Calculated properties

## Ga3PAs2 (Cmc21, orthorhombic)
DFT-PBEsol results
mean electron effective mass: 0.15 m_e

## lithium copper oxide (LiCu3O2) (R-3m, rhombohedral), P = 2.5 GPa
DFT-PBEsol results
volume: 12 Å³/atom

## HfFe (P-6m2)
DFT (LDA) results
density of states within about 0.4 eV of the Fermi level: 1.096 states/eV per atom
largest spin moment on one atom: 1.114 μB

## NbFeCoSi (F-43m)
DFT (LDA) results
calculated band gap: 0.0 eV